HSE06 predicts that Co3Si2Ge (P-3m1) (remark: doubtful: it includes the strain energy of another functional's geometry) has a ΔH_mix relative to CoSi (Pm-3m) and CoGe (Pm-3m) of 27.91 meV atom⁻¹.